Computed values

crystal	space group	system	functional	remark	energy of substitution [eV]
CrCl3	-	Ti atom occupying a Cr lattice site in a sheet, 1 in 8	PBE	-	-1.77
GeSi2N4	Pm	C substituting for N (site 4 of 8), 1 in 16	PBE+D3(BJ)	doubtful: it includes the strain energy of another functional's geometry	3.42
MoTi2CN2	P-6m2, #187	O atom occupying a N lattice site, 1 in 8	PBEsol	-	-1.16
Ti2Zr2HfN5	Cm, #8	O atom occupying a N lattice site (next to 1 Hf, 1 Ti and 4 Zr), 1 in 15	PBEsol	-	-1.49
Zn3MgO4	P3m1, #156	F atom occupying an O lattice site (site 1 of 4), 1 in 16	LDA	doubtful: it includes the strain energy of another functional's geometry	0.33
Ga3Te2Se	C2/m, #12	Cd atom occupying a Ga lattice site (next to 1 Ga, 2 Se and 1 Te), 1 in 18	PBE	doubtful: it includes the strain energy of another functional's geometry	0.75
WC-type NbN	-	O atom occupying a N lattice site, 1 in 18	PBEsol	-	-1.02
InSc3N4	Pmmm, #47	Ga atom occupying an In lattice site, 1 in 4	r2SCAN	doubtful: it includes the strain energy of another functional's geometry	-0.31
SnCdS3	R-3, #148	In atom occupying a Cd lattice site, 1 in 6	PBEsol+D3(BJ)	doubtful: it includes the strain energy of another functional's geometry	0.10
MoWSe4	Pmma, #51	S atom occupying a Se lattice site (next to 2 Mo and 1 W), 1 in 16	MACE-MPA-0+D3(BJ) (machine-learned potential)	-	-0.38
Ag3AsO4	P-43n, #218	Si atom occupying an As lattice site, 1 in 4	PET-MAD-S 1.6 (machine-learned potential)	-	-3.82
In3AlNSb3	R3m, #160	Se atom occupying a N lattice site, under +1.2% of biaxial strain in the (0001) plane (on the ordered crystal's own axes), 1 in 4	r²SCAN+SOC	doubtful: it includes the strain energy of another functional's geometry	-2.33
HfSnGe2O8	I-4	Sb substituting for Ge (site 1 of 2), 1 in 8	PBEsol	doubtful: it includes the strain energy of another functional's geometry	1.61
2H-WS2	P6_3/mmc, #194	As atom occupying a S lattice site, 1 in 16	LDA	doubtful: it includes the strain energy of another functional's geometry	2.39
TiSnBa2O6	P4mm, #99	N atom occupying an O lattice site (next to 2 Sn), 1 in 24	PBE	-	5.14
Ga2InN3	P3m1, #156	Cd atom occupying an In lattice site (site 2 of 2), 1 in 6	PBEsol	-	1.86
TiSrO3	P4/mbm, #127	H atom occupying an O lattice site (site 2 of 2), 1 in 18	PBEsol	-	4.08
GaCuSSe	I2_12_12_1, #24	Zn atom occupying a Ga lattice site, 1 in 8	PBE	-	0.23
A15 IrMo3	-	Co atom occupying an Ir lattice site, 1 in 8	PBEsol	-	0.67
CdGa2	P-3m1	Al substituting for Ga, 1 in 18	vdW-DF	doubtful: it includes the strain energy of another functional's geometry	0.09
Zn6S4SeTe	P3m1, #156	Bi atom occupying a Te lattice site, 1 in 4	PBEsol	-	1.45
Bi2Sb4Se6Te3	-	S substituting for Se (next to 3 Sb) in a sheet, 1 in 12	PBE	-	0.14
anatase TiO2	-	Ga atom occupying a Ti lattice site, 1 in 10	PET-OMat-S (machine-learned potential)	-	5.08
antifluorite Rb2Te	Fm-3m, #225	S atom occupying a Te lattice site, 1 in 8	PBEsol	-	0.00